Crystal & Symmetry & Case & Method & Remark & Result \\
\hline
SnGe2 & I-4m2, tetragonal & - & HSE06 & - & D(E) averaged from about 0.2 eV below to about 0.2 eV above E_F 0.008 states/eV per atom \\
Mg2Sc3Ag & P4/mmm, tetragonal & - & r2SCAN & - & C33 71.89 GPa; C44 52.82 GPa; ν_H 0.259; longitudinal wave speed c_L in a polycrystal 5.382 km s⁻¹; transverse elastic wave velocity in the polycrystal 3.070 km s⁻¹; Debye characteristic temperature from elastic data 362.3 K \\
Ta2WMoO11 & R3m & - & HISS & - & calculated electronic band gap 4.90 eV \\
ZrGaAl2 & I4/mmm, tetragonal & neutral V_Al, 36-atom cell, from the pure elements & PBEsol+SOC & - & E_f 2.69 eV \\
stannous chloride (SnCl2) & C2/m, monoclinic & neutral V_Cl (site 2 of 3), 27-atom cell & r2SCAN+rVV10 & - & total spin moment per cell 1 μB; maximum atom-resolved spin moment 0.253 μB \\
ordered NbAs0.5P0.5 & C2, monoclinic & neutral V_Nb (site 2 of 4), 36-atom cell & HSE06 & - & calculated ε(lowest unoccupied) − ε(highest occupied) 0.000 eV \\
PdNiSb(110) & F-43m, cubic & 6.2 Å film & r2SCAN & - & mean distance to the closest neighbouring atom 2.511 angstrom; geometric slab thickness excluding atomic radii 4.080 angstrom; min. internuclear distance 2.499 angstrom \\
ordered Cd0.5Hg0.5Te & - & film with its surfaces parallel to the (001) planes, about 12 Å thick (on the ordered crystal's own axes), with S for the outermost Te & HSE12s & - & E_vac − E_CBM 4.08 eV \\
Pd4Te(110) & P-42_1c, tetragonal & 11.4 Å film & r2SCAN & - & D(E) averaged from about 0.2 eV below to about 0.2 eV above E_F 0.810 states/eV per atom \\
lead zirconate (PbZrO3) & P2_1/c, monoclinic & F_O (next to 3 Zr), 1 in 24 & r2SCAN & - & unit-cell edge length a 7.318 angstrom; b-axis length 5.553 angstrom; lattice parameter c 7.621 angstrom; mean distance between the dopant and its 3 nearest neighbours 2.304 angstrom; per-atom volume change ΔV/V_0 1.915 % \\
La2MnReIn10 & I4/mmm, tetragonal & - & r2SCAN & - & D(E) averaged from about 0.4 eV below to about 0.4 eV above E_F 0.516 states/eV per atom; spin polarisation of the electronic states near the Fermi level -24.62 %; maximum atom-resolved spin moment 3.462 μB \\
FeCo14Ge & P4/mmm, tetragonal & neutral V_Co (site 2 of 5), 32-atom cell & HSE06 & - & total spin moment per cell 56.69 μB; maximum atom-resolved spin moment 3.340 μB \\
PtSbSe & P2_13, cubic & Bi_Sb, 1 in 16 & vdW-DF3-opt2 & doubtful: it includes the strain energy of another functional's geometry & energy of substitution 0.21 eV \\
La3NiAl5 & P-62m, hexagonal & - & v2-sregTM & - & D(E) averaged from about 0.4 eV below to about 0.4 eV above E_F 0.664 states/eV per atom \\
MgScCu2 & P6_3/mmc, hexagonal & - & r2SCAN+rVV10 & - & formation enthalpy -0.18 eV/atom \\
CuCo2Te4 & I4_1/amd, tetragonal & neutral Cu_Co, 28-atom cell & r2SCAN & - & D(E) averaged from about 0.4 eV below to about 0.4 eV above E_F 0.424 states/eV per atom \\
Y3Cu4Zn2(010) & C2/m, monoclinic & 4.3 Å film & r2SCAN & - & WF 2.76 eV \\
Ti3HfCN3 & Pm-3m, cubic & neutral N_i, 32-atom cell, from the pure elements & PBEsol & - & E_f 2.82 eV \\
SrCaCu2As2(11-20) & P-3m1, trigonal & 8.3 Å film & HSE06 & - & calculated electronic band gap 1.11 eV \\
Hf4ZnGeC2 & P-6m2 & Ti substituting for Hf (site 2 of 2), 1 in 16 & PBEsol & - & D(E) averaged from about 0.4 eV below to about 0.4 eV above E_F 0.439 states/eV per atom \\
KTlTe2 & I4/mcm, tetragonal & In_Tl, 1 in 8 & HISS & - & calculated largest energy gap near the Fermi level 1.146 eV; calculated ε(lowest unoccupied) − ε(highest occupied) 1.146 eV \\
CaPb2SnS4 & P2/m, monoclinic & - & mBEEF & - & average volume per atom 25.6 Å³ per atom \\
Ag2HgSnSe4 & Pmn21 & - & r2SCAN & - & calculated electronic band gap 0.00 eV \\
PbMn2Cl6(11-20) & P-31m, trigonal & 12.9 Å film & r2SCAN+rVV10 & - & ionization energy 6.44 eV \\
Ga7AlN6As2 & P3m1, trigonal & - & HISS & - & D(E) averaged from about 0.4 eV below to about 0.4 eV above E_F 0.055 states/eV per atom \\
MoCo3Ge4 & R3 & - & PBEsol+DMFT & - & calculated electronic band gap 0.00 eV \\
ordered Pt2Al0.5Ga0.5 & Pmc2_1, orthorhombic & - & PBEsol & - & average volume per atom 14.6 Å³ per atom \\
HfSe5 & Cmcm, orthorhombic & two-dimensional structure, 1 layer & r2SCAN+D3(BJ) & - & WF 5.10 eV \\
HfZrSe2Te2 & P3m1, trigonal & In_Zr (site 1 of 2), 1 in 6 & rVV10 & - & D(E) averaged from about 0.4 eV below to about 0.4 eV above E_F 0.271 states/eV per atom \\
Mg2CdHgSe4(010) & Cm, monoclinic & 10.7 Å film & PBEsol & - & surface formation energy 0.38 J/m2 \\
Ti4RhPd(110) & P4/mmm, tetragonal & 8.6 Å film & BEEF-vdW & doubtful: it includes the strain energy of another functional's geometry & surface formation energy 2.08 J/m2 \\
Au4GeBi2 & P2_1/m, monoclinic & neutral Au_Bi (next to 6 Au and 1 Ge), 28-atom cell, from the pure elements & PBEsol & - & E_f 0.58 eV \\